Calculated properties

| compound | symmetry | system | functional | surface formation energy [J/m^2] |
|---|---|---|---|---|
| GaInSe3(010) | #9 | 17.9 Å slab | r2SCAN | 0.36 |